DFT results

With DFT-r2SCAN, we obtain for cleavage through a sheet of interstitial H in the (111) plane of Si [Fd-3m] (3.9 H per nm² or 1 per 2 primitive cells of the plane, neutral cell, cut between atomic planes 2.36 Å apart, with H on the relaxed surface after cleaving) (remark: may depend on the slab's thickness; may be a surface state) an E_vac − E_HOMO for the surface with H of 4.85 eV.